Calculated properties

crystal  system  theory  remark  shortest In-In distance in the cluster [Å]  distance to the nearest surface Si atom [Å]  cluster net charge from Bader analysis [e]  ms of the cluster (Hirshfeld, net) [Bohr magnetons]  E_adh (vs. isolated cluster at its as-adsorbed geometry, positive if bound) [eV]
a 4-atom In cluster on bare C54-TiSi2(001)  lowest heaped or upright form  r2SCAN+rVV10  the thin slab distorts; the surface is metastable, as it has a lower form  2.87  2.64  -0.04  0.0  5.75